When the point defect Cr_In in bixbyite In2O3 in Ia-3 (charge +2, spin 1/2, on the In site with 6 O at a mean 2.19 Å, about C2 symmetry, nucleus: In with 6 O at 2.16 to 2.33 Å, 3.73 Å from the atom with the most spin, mean of 2 alike) is calculated with r2SCAN on HSE06 geometries (remark: the isotropic part lacks core polarization), the isotropic hyperfine coupling constant a_iso for ¹¹⁵In is 16.4 MHz and the ¹¹⁵In dipolar hyperfine coupling T (A∥ = A_iso + 2T) is 0.72 MHz.